DFT results

formula & space group & system & theory & remark & result \\
\hline
ordered Zn₀.₇₅Cd₀.₂₅S & P6₃mc & - & GGA-PBEsol & - & lattice thermal conductivity at room temperature, averaged over x, y and z 15.16 W/(m·K); κL (⊥ c, 300 K) 14.68 W/(m·K); κph ∥ c at room temperature 16.13 W/(m·K); mean κ_lat of the monoisotopic crystal at room temperature 16.07 W/(m·K) \\
Sn2Si3Ge3 & Cm & - & PET-OMat-S (machine-learned potential) & - & volume per atom 25 Å^3/atom \\
AsF₃ & Pna2₁ & 1.5 GPa & r2SCAN+D3(BJ) & - & longest As bond length in the first coordination shell 1.756 Å; volumetric strain -8.122 % \\
Sc₂ZnGeN₄ & I-4 & ε_biax = +2.4% in the (110) plane & GGA-PBEsol & without LO-TO splitting & highest phonon wavenumber at q = 0 (without LO–TO splitting) 664 1/cm \\